(10-14)-oriented NiCl2 surface, reaction Ni(Me2amd)2* → Ni vacancy + Ni(Me2amd)2(g) (Me2amd = N,N'-dimethylacetamidinate) at a top Ni atom (originally bonded to 5 Cl), 1.44 nm² cell by rev-vdW-DF2//r2SCAN+rVV10 (remark: not checked against measurements; its electronic state is in doubt) => energy to desorb the etch product 2.45 eV
one Hf atom on freestanding graphene containing a 55-77 Stone-Wales defect by r2SCAN+rVV10 (remark: this method missed its lab check) => binding energy at the global-minimum site with respect to the free atom, positive if bound 3.64 eV, energy at the penetration transition state, referenced to the free atom -0.32 eV, energy of the Hf atom at its global minimum site, bulk Hf as reference 3.05 eV, E_f of the penetration transition state (μ_Hf = bulk Hf) 6.37 eV, relative energy of the deepest site (zero: adatom on pristine sheet) -2.00 eV, energy at the top of the pass-through path measured from the adatom state on the pristine monolayer 1.32 eV
amorphous In-Ga-Zn oxide (In:Ga:Zn = 1:3:6), In atom (neighbours O at 2.08, 2.15, 2.18, 2.24, 2.27 and 2.28 Å; nearest metal Ga at 3.01 Å; 4.54 Å from the defect) at an O vacancy (charge +1; the missing O was bonded to 1 Ga and 3 Zn; nearest metals Zn at 2.1 Å, Zn at 2.2 Å, Zn at 2.5 Å, Ga at 2.5 Å and Ga at 3.1 Å) by LAK on r2SCAN geometries (remark: not checked against measurements; a learned potential made the glass; the isotropic part lacks core polarization; this form is never the stable one in HSE06) => a_iso(¹¹⁵In) -14.4 MHz, A_min(¹¹⁵In) (hyperfine principal value of smallest magnitude) -13.1 MHz, principal hyperfine parameter A_ii of ¹¹⁵In (second largest in magnitude) -14.4 MHz, largest-magnitude principal value of the ¹¹⁵In hyperfine tensor -15.7 MHz
amorphous oxide with a metal composition of In:Ga:Zn = 4:1:1, Zn atom (neighbours O at 1.91, 1.94, 2.05 and 2.08 Å; H at 1.99 Å; nearest metal In at 2.99 Å; 1.99 Å from the defect) at interstitial H (charge 0; as H on metal; nearest metals Zn at 2.0 Å, In at 2.2 Å, Zn at 2.6 Å, In at 2.8 Å and In at 3.1 Å) by HSE06 on r2SCAN geometries (remark: a learned potential made the glass; the structure isn't a minimum in HSE06; this form is never the stable one in HSE06) => N_s↑ − N_s↓ in the atom's PAW sphere -0.010 electrons, p contribution to the atom's net spin in its projector augmented-wave (PAW) sphere -0.005 electrons, d spin density integrated over the atom's PAW sphere 0.028 electrons
bare W(110), reaction Hf(MeCp)2Me(OMe) → C14H19HfO* + H* (by C-H scission; Hf(MeCp)2Me(OMe) = methoxo(methyl)bis(methylcyclopentadienyl)hafnium) at a full inhibitor layer of butanethiol (bound by BuSH → C4H9* + S* + ½ H2; 2.7 per nm²), 1.48 nm² cell, gas at 10 Pa by transition-state theory on r2SCAN+rVV10 (remark: not checked against measurements; assumes that the H is carried off; with estimated vibrations) => log10 of net reaction events per site per second at 150 °C, disregarding competing reactions -8.2, log10 of net reaction events per site per second at 250 °C, disregarding competing reactions -7.4, log10 of net reaction events per site per second at 350 °C, disregarding competing reactions -6.9
bare (100) face of TiN vs. amorphous SiO2 with 4.1 OH per nm², initial uptake of (benzene)(1,3-cyclohexadiene)ruthenium after the inhibitor acetylacetone (enol) (100 Pa; a layer with a one-molecule gap in each cell wherever it stays), precursor at 10 Pa by transition-state theory on rev-vdW-DF2//r2SCAN+rVV10 (no better than guessing on published processes) (remark: this method missed its lab check on sticking probabilities; first steps on ideal surfaces, not a film's selectivity; one patch of a glass that a learned potential made; the limits are for a further step that takes 1 s or no time; the slab has a lower form; this approach missed its lab check on selectivity; uptake on SiO2 may be too low; uptake on TiN(100) is rough) => lower limit of log10 of the uptake rate on TiN(100) over that on SiO2 at 150 °C -22.1, lower limit of log10 of the uptake rate on TiN(100) over that on SiO2 at 250 °C -20.0, lower limit of log10 of the uptake rate on TiN(100) over that on SiO2 at 350 °C -18.6, upper-bound log10 uptake-rate ratio TiN(100)/SiO2 at 150 °C -13.9, upper-bound log10 uptake-rate ratio TiN(100)/SiO2 at 250 °C -8.5, upper-bound log10 uptake-rate ratio TiN(100)/SiO2 at 350 °C -4.8
amorphous In-Zn oxide (In:Zn = 5:1), In atom (bonded to 4 O; 3.43 Å from the defect) at interstitial H (charge +1; as a hydroxyl; nearest metals In at 2.6 Å, In at 2.7 Å, In at 2.9 Å, In at 3.0 Å and In at 3.2 Å) by r2SCAN (remark: such values missed their lab check, which had only other elements; a learned potential made the glass) => ¹¹⁵In nuclear quadrupole coupling constant (C_Q) -166 MHz, EFG asymmetry parameter η 0.54
OsAl (space group Pm-3m), random distribution of Al on the Os sublattice, 6.1 per 100 lattice sites, or 12% of the Os sites by PBEsol => RMS atomic displacement from lattice sites 0.11 angstrom, largest principal strain against the perfect crystal at equal volume (in any cell, uncertain by up to 2 points) 0.6 %
La substituting for Zr at the 180° domain wall on (100) in ferroelectric orthorhombic (Pca2_1) ZrO2, with the tetragonal pattern kept and the polar layers in register, charge -1, defect at (0, 0, 0) of the non-polar parent's cell, one defect per 51 Å² of wall, wall moving with oxygen staying in its cation tetrahedron by LDA on r2SCAN+rVV10 geometries (remark: not checked against measurements; depends on the cell's width) => energy barrier for moving the defect-free domain wall over the same wall area 0.186 eV
amorphous InGaZnO4 with a low mass density of 4.75 g cm⁻³, Ga atom (bonded to 5 O; 3.29 Å from the defect) at interstitial H (charge +1; as a hydroxyl; nearest metals Zn at 2.6 Å, In at 2.6 Å, In at 2.7 Å, Ga at 3.3 Å and Ga at 3.6 Å) by LAK on r2SCAN geometries (remark: such values missed their lab check; a learned potential made the glass; includes a lasting rearrangement of the glass) => ⁷¹Ga quadrupolar coupling constant C_Q 16.6 MHz
Sn-doped anatase TiO2 (1 Sn replacing Ti per 8 f.u.), (101) film at +2% biaxial strain, space group Cm, the ideal anatase cell's axes by PBEsol on r2SCAN+rVV10 geometries (remark: this method missed its lab check) => electronic contribution to the permittivity along a 6.54, ε_∞ (E ∥ b) 6.25, clamped-ion dielectric constant in the c direction 5.97
silicon (space group Fd-3m), ordered alloy with Ga substituting for 1 of 16 Si atoms, neutral Si15Ga cell of symmetry F-43m, in shear on (111) along [11-2], other stresses relaxed by PBEsol => true stress in shear at 1.4% strain 0.50 GPa, true stress in shear at 3.5% strain 1.24 GPa, true stress in shear at 7% strain 2.52 GPa, true stress in shear at 10.5% strain 3.74 GPa, true stress in shear at 14% strain 4.73 GPa, true stress in shear at 17.5% strain 5.44 GPa